According to r²SCAN+rVV10, orthorhombic Ca₂Zn₃Bi₄ (No. 64) has a distance between the nearest zinc and bismuth atoms of 2.75 Å and a distance between the nearest calcium and bismuth atoms of 3.30 Å.